First-principles data

When CdSiSb2 (I-42d) is calculated with DFT-r2SCAN, the rms displacement of Si along one axis at 0 K is 5.1 pm, the rms displacement of Si along one axis at room temperature is 10.6 pm, the rms displacement of Cd along one axis at 0 K is 4.7 pm, the rms displacement of Cd along one axis at room temperature is 14.0 pm, the rms displacement of Sb along one axis at 0 K is 4.0 pm and the rms displacement of Sb along one axis at room temperature is 11.2 pm.
We ran DFT-r2SCAN on rhombohedral AlBiO₃ (R3c) and found that its rms displacement of O along one axis at 0 K is 5.5 pm, its rms displacement of O along one axis at room temperature is 7.7 pm, its rms displacement of Al along one axis at 0 K is 4.3 pm, its rms displacement of Al along one axis at room temperature is 6.4 pm, its rms displacement of Bi along one axis at 0 K is 3.2 pm and its rms displacement of Bi along one axis at room temperature is 7.8 pm.
We ran DFT-r2SCAN on Ag2GeS3 (Cmc21) and found that its rms displacement of S along one axis at 0 K is 5.6 pm, its rms displacement of S along one axis at room temperature is 14.1 pm, its rms displacement of Ge along one axis at 0 K is 4.3 pm, its rms displacement of Ge along one axis at room temperature is 10.8 pm, its rms displacement of Ag along one axis at 0 K is 6.0 pm and its rms displacement of Ag along one axis at room temperature is 20.8 pm.
When hexagonal Mo₃WSe₈ (P6̄m2) is calculated with DFT-r2SCAN, the rms displacement of Se along one axis at 0 K is 3.7 pm, the rms displacement of Se along one axis at room temperature is 7.5 pm, the rms displacement of Mo along one axis at 0 K is 3.2 pm, the rms displacement of Mo along one axis at room temperature is 6.8 pm, the rms displacement of W along one axis at 0 K is 2.7 pm and the rms displacement of W along one axis at room temperature is 6.6 pm.
We ran DFT-r2SCAN on dreyerite (VBiO₄) and found that its rms displacement of O along one axis at 0 K is 6.6 pm, its rms displacement of O along one axis at room temperature is 11.3 pm, its rms displacement of V along one axis at 0 K is 3.8 pm, its rms displacement of V along one axis at room temperature is 7.4 pm, its rms displacement of Bi along one axis at 0 K is 3.4 pm and its rms displacement of Bi along one axis at room temperature is 9.0 pm.
We ran DFT-r2SCAN on β-MgMoO4 (C2/m) and found that its rms displacement of O along one axis at 0 K is 6.5 pm, its rms displacement of O along one axis at room temperature is 12.0 pm, its rms displacement of Mg along one axis at 0 K is 5.1 pm, its rms displacement of Mg along one axis at room temperature is 8.2 pm, its rms displacement of Mo along one axis at 0 K is 3.5 pm and its rms displacement of Mo along one axis at room temperature is 7.6 pm.
We ran DFT-r2SCAN on orthorhombic Ti₄BaO₉ (Pmmn) and found that its rms displacement of O along one axis at 0 K is 5.8 pm, its rms displacement of O along one axis at room temperature is 9.0 pm, its rms displacement of Ti along one axis at 0 K is 3.9 pm, its rms displacement of Ti along one axis at room temperature is 7.0 pm, its rms displacement of Ba along one axis at 0 K is 4.5 pm and its rms displacement of Ba along one axis at room temperature is 12.5 pm.
When monoclinic ZrHfO₄ (P2₁) is calculated with DFT-r2SCAN, the rms displacement of O along one axis at 0 K is 5.2 pm, the rms displacement of O along one axis at room temperature is 7.0 pm, the rms displacement of Zr along one axis at 0 K is 3.2 pm, the rms displacement of Zr along one axis at room temperature is 5.6 pm, the rms displacement of Hf along one axis at 0 K is 2.7 pm and the rms displacement of Hf along one axis at room temperature is 5.5 pm.
We ran DFT-r2SCAN on monoclinic SrS₂C₂N₂ (C2/c) and found that its rms displacement of Sr along one axis at 0 K is 4.7 pm and its rms displacement of Sr along one axis at room temperature is 12.3 pm.
When Ba5SrO6 (C2/m) is calculated with DFT-r2SCAN, the rms displacement of O along one axis at 0 K is 7.1 pm, the rms displacement of O along one axis at room temperature is 11.3 pm, the rms displacement of Sr along one axis at 0 K is 4.2 pm, the rms displacement of Sr along one axis at room temperature is 9.2 pm, the rms displacement of Ba along one axis at 0 K is 3.9 pm and the rms displacement of Ba along one axis at room temperature is 9.6 pm.
We ran DFT-r2SCAN on ottemannite Sn₂S₃ and found that its rms displacement of S along one axis at 0 K is 5.3 pm, its rms displacement of S along one axis at room temperature is 10.8 pm, its rms displacement of Sn along one axis at 0 K is 4.3 pm and its rms displacement of Sn along one axis at room temperature is 11.9 pm.
When Sr2MgGe2O7 (P-421m) is calculated with DFT-r2SCAN, the rms displacement of Sr along one axis at 0 K is 4.4 pm and the rms displacement of Sr along one axis at room temperature is 10.8 pm.
When YAl3N4 (Cm) is calculated with DFT-r2SCAN, the rms displacement of N along one axis at 0 K is 5.1 pm, the rms displacement of N along one axis at room temperature is 7.2 pm, the rms displacement of Al along one axis at 0 K is 4.4 pm, the rms displacement of Al along one axis at room temperature is 6.7 pm, the rms displacement of Y along one axis at 0 K is 3.5 pm and the rms displacement of Y along one axis at room temperature is 7.0 pm.
We ran DFT-r2SCAN on hexagonal AgYO₂ (P6₃/mmc) and found that its rms displacement of O along one axis at 0 K is 5.5 pm, its rms displacement of O along one axis at room temperature is 8.8 pm, its rms displacement of Y along one axis at 0 K is 3.7 pm, its rms displacement of Y along one axis at room temperature is 8.4 pm, its rms displacement of Ag along one axis at 0 K is 4.8 pm and its rms displacement of Ag along one axis at room temperature is 13.6 pm.
When CsMgAs (P4/nmm) is calculated with DFT-r2SCAN, the rms displacement of Mg along one axis at 0 K is 5.9 pm, the rms displacement of Mg along one axis at room temperature is 10.7 pm, the rms displacement of As along one axis at 0 K is 4.4 pm, the rms displacement of As along one axis at room temperature is 10.1 pm, the rms displacement of Cs along one axis at 0 K is 4.7 pm and the rms displacement of Cs along one axis at room temperature is 13.4 pm.
When monoclinic BeP₂ (C2/c) is calculated with DFT-r2SCAN, the rms displacement of Be along one axis at 0 K is 6.4 pm, the rms displacement of Be along one axis at room temperature is 8.2 pm, the rms displacement of P along one axis at 0 K is 4.6 pm and the rms displacement of P along one axis at room temperature is 7.0 pm.
We ran DFT-r2SCAN on tetragonal Zr₃GeO₈ (I4̄2m) and found that its rms displacement of O along one axis at 0 K is 5.4 pm, its rms displacement of O along one axis at room temperature is 7.6 pm, its rms displacement of Ge along one axis at 0 K is 3.3 pm, its rms displacement of Ge along one axis at room temperature is 5.8 pm, its rms displacement of Zr along one axis at 0 K is 3.2 pm and its rms displacement of Zr along one axis at room temperature is 6.0 pm.
We ran DFT-r2SCAN on monoclinic Ba₄Te₂SeS (P2/m) and found that its rms displacement of Ba along one axis at 0 K is 4.1 pm and its rms displacement of Ba along one axis at room temperature is 10.9 pm.
When orthorhombic Zn₂SrO₃ (Immm) is calculated with DFT-r2SCAN, the rms displacement of O along one axis at 0 K is 5.9 pm, the rms displacement of O along one axis at room temperature is 8.9 pm, the rms displacement of Zn along one axis at 0 K is 4.0 pm, the rms displacement of Zn along one axis at room temperature is 7.5 pm, the rms displacement of Sr along one axis at 0 K is 4.2 pm and the rms displacement of Sr along one axis at room temperature is 8.8 pm.
We ran DFT-r2SCAN on Ag2SiS3 (P21/c) and found that its rms displacement of Si along one axis at 0 K is 5.1 pm, its rms displacement of Si along one axis at room temperature is 11.3 pm, its rms displacement of S along one axis at 0 K is 5.7 pm, its rms displacement of S along one axis at room temperature is 13.2 pm, its rms displacement of Ag along one axis at 0 K is 5.7 pm and its rms displacement of Ag along one axis at room temperature is 19.1 pm.
When stannite Cu2ZnGeS4 (I-42m) is calculated with DFT-r2SCAN, the rms displacement of S along one axis at 0 K is 4.9 pm, the rms displacement of S along one axis at room temperature is 8.8 pm, the rms displacement of Cu along one axis at 0 K is 5.2 pm, the rms displacement of Cu along one axis at room temperature is 11.6 pm, the rms displacement of Zn along one axis at 0 K is 4.8 pm and the rms displacement of Zn along one axis at room temperature is 10.3 pm.
When β-Mg₂Si is calculated with DFT-r2SCAN, the rms displacement of Mg along one axis at 0 K is 6.0 pm, the rms displacement of Mg along one axis at room temperature is 9.9 pm, the rms displacement of Si along one axis at 0 K is 5.2 pm and the rms displacement of Si along one axis at room temperature is 8.3 pm.
When β-TeO₃ is calculated with DFT-r2SCAN, the rms displacement of O along one axis at 0 K is 5.3 pm, the rms displacement of O along one axis at room temperature is 7.3 pm, the rms displacement of Te along one axis at 0 K is 2.6 pm and the rms displacement of Te along one axis at room temperature is 4.7 pm.
When 2H-GaAs is calculated with DFT-r2SCAN, the rms displacement of Ga along one axis at 0 K is 4.3 pm, the rms displacement of Ga along one axis at room temperature is 9.2 pm, the rms displacement of As along one axis at 0 K is 4.0 pm and the rms displacement of As along one axis at room temperature is 8.5 pm.